DFT (r2SCAN) predicts that cubic In2O3 (space group Ia-3) in which Ta replaces 3.12% of the In atoms (9.5×10²⁰ cm⁻³) (periodic array of neutral dopants, site beside 6 O, at the undoped r2SCAN lattice, site symmetry 2) (remark: not checked against measurements; another form is close in energy, and other methods may prefer it) has a spin-orbit-induced change in the band-filling energy EF − Ec of the undoped host at equivalent rigid-band electron doping of -0.002 eV.
DFT (r2SCAN) gives ZnO (P63mc) with In on 6.25% of the Zn sites (2.6×10²¹ cm⁻³) (periodic array of neutral dopants, at the undoped r2SCAN lattice) (remark: not checked against measurements) a spin-orbit-induced change in the band-filling energy EF − Ec of the undoped host at equivalent rigid-band electron doping of 0.000 eV.
DFT (r2SCAN) gives GaAs:Se (F-43m, N_Se = 3.4×10²⁰ cm⁻³, 1.56% of As sites) (periodic dopants in the neutral charge state, lattice vectors of the r2SCAN-relaxed undoped host) (remark: not checked against measurements) a spin-orbit-induced change in the band-filling energy EF − Ec of the undoped host at equivalent rigid-band electron doping of -0.001 eV.
DFT (r2SCAN) predicts that boron-doped silicon (Fd-3m) with a substitutional dopant concentration of 7.7×10²⁰ cm⁻³ (1.56 at.%) (periodic dopants in the neutral charge state, lattice vectors of the r2SCAN-relaxed undoped host) (remark: not checked against measurements) has a change in the hole Fermi energy due to spin-orbit coupling (measured down from the valence band edge, rigid-band undoped host, same hole count) of 0.015 eV.
DFT (r2SCAN) gives SiGe:Bi (F-43m, N_Bi = 3.7×10²⁰ cm⁻³, 1.56% of Ge sites) (ordered alloy, periodic dopants in charge state q = 0, undoped lattice parameters from r2SCAN) (remark: not checked against measurements) a spin-orbit-induced change in the band-filling energy EF − Ec of the undoped host at equivalent rigid-band electron doping of 0.000 eV.
DFT (r2SCAN) predicts that Te-doped Si3Ge (P-4m2, 6.25% of Ge sites substituted, 7.5×10²⁰ cm⁻³) (ordered alloy, periodic dopants in charge state q = 0, undoped lattice parameters from r2SCAN) (remark: not checked against measurements) has a spin-orbit-induced change in the band-filling energy EF − Ec of the undoped host at equivalent rigid-band electron doping of 0.000 eV.
DFT (r2SCAN) gives the F-43m phase of GaAs with Mg-for-Ga substitution at 6.25% of the Ga positions (doping level 1.4×10²¹ cm⁻³) (periodic dopants in the neutral charge state, lattice vectors of the r2SCAN-relaxed undoped host) (remark: not checked against measurements) a change in the hole Fermi energy due to spin-orbit coupling (measured down from the valence band edge, rigid-band undoped host, same hole count) of 0.102 eV.
DFT (r2SCAN) gives SiGe:Ga (F-43m, N_Ga = 7.3×10²⁰ cm⁻³, 3.12% of Ge sites) (ordered alloy, periodic dopants in charge state q = 0, undoped lattice parameters from r2SCAN) (remark: not checked against measurements) a change in the hole Fermi energy due to spin-orbit coupling (measured down from the valence band edge, rigid-band undoped host, same hole count) of 0.055 eV.